{"compound": "Tl2TiO3", "space_group": "#63", "method": "r²SCAN+rVV10", "density [g/cm³]": 8.39, "cohesive energy [eV/atom]": 5.06}
{"compound": "SrMgBiSb", "space_group": "#129", "method": "DFT (r2SCAN)", "density [g/cm³]": 5.86, "energy above competing phases [meV/atom]": 30, "cohesive energy [eV/atom]": 2.91, "states at Fermi level [per eV per atom]": 0.22}
{"compound": "NaBaPb3", "space_group": "#107", "method": "DFT (r2SCAN)", "density [g/cm³]": 7.36, "energy above competing phases [meV/atom]": 124, "cohesive energy [eV/atom]": 2.69, "states at Fermi level [per eV per atom]": 0.39}
{"compound": "KAs3O4Cl2", "space_group": "#1", "method": "r²SCAN+rVV10", "density [g/cm³]": 3.63, "energy above competing phases [meV/atom]": 67, "cohesive energy [eV/atom]": 3.80}
{"compound": "Mg2Al2PbC2", "space_group": "#164", "method": "r²SCAN+rVV10", "density [g/cm³]": 5.31, "energy above competing phases [meV/atom]": 42, "cohesive energy [eV/atom]": 4.37, "states at Fermi level [per eV per atom]": 0.10}
{"compound": "GeOS", "space_group": "#36", "method": "r²SCAN+rVV10", "density [g/cm³]": 3.53, "cohesive energy [eV/atom]": 4.41}
{"compound": "LiLaC", "space_group": "#131", "method": "DFT (r2SCAN)", "density [g/cm³]": 4.55, "energy above competing phases [meV/atom]": 202, "cohesive energy [eV/atom]": 4.36, "states at Fermi level [per eV per atom]": 0.13}
{"compound": "ZrAu3", "space_group": "#59", "method": "DFT (r2SCAN)", "density [g/cm³]": 15.51, "energy above competing phases [meV/atom]": -20, "cohesive energy [eV/atom]": 4.51, "states at Fermi level [per eV per atom]": 0.49}
{"compound": "TlScO2", "space_group": "#31", "method": "DFT (r2SCAN)", "density [g/cm³]": 7.06, "cohesive energy [eV/atom]": 5.58}
{"compound": "PdAsP", "space_group": "#9", "method": "r²SCAN+rVV10", "density [g/cm³]": 6.48, "energy above competing phases [meV/atom]": 38, "cohesive energy [eV/atom]": 4.07}
{"compound": "NaBa2O", "space_group": "#140", "method": "DFT (PBEsol)", "density [g/cm³]": 3.08, "states at Fermi level [per eV per atom]": 0.71}
{"compound": "monoclinic potassium chlorate(V)", "observed": "density = 2.35 g/cm³ (specific gravity relative to water)", "method": "vdW-DF3-opt2", "density [g/cm³]": 2.43}
{"compound": "BaGe6", "space_group": "#63", "method": "DFT (r2SCAN)", "density [g/cm³]": 5.89, "energy above competing phases [meV/atom]": 91, "cohesive energy [eV/atom]": 3.80, "states at Fermi level [per eV per atom]": 0.31}
{"compound": "α-PbO2-type tin(IV) oxide", "space_group": "#60", "observed": "SnO2 (cassiterite, P42/mnm): density = 6.95 g/cm³ (single crystal); SnO2 (rutile, P42/mnm): cohesive energy = 330 kcal/mol, or 4.77 eV per atom", "method": "DFT (r2SCAN)", "density [g/cm³]": 7.03, "energy above competing phases [meV/atom]": 17, "cohesive energy [eV/atom]": 4.83}
{"compound": "BaAgCoF6", "space_group": "#1", "method": "r²SCAN+U", "density [g/cm³]": 5.61}
{"compound": "Ca2NiCd", "space_group": "#63", "method": "DFT (r2SCAN)", "density [g/cm³]": 4.00, "energy above competing phases [meV/atom]": 61, "cohesive energy [eV/atom]": 2.66, "states at Fermi level [per eV per atom]": 0.73}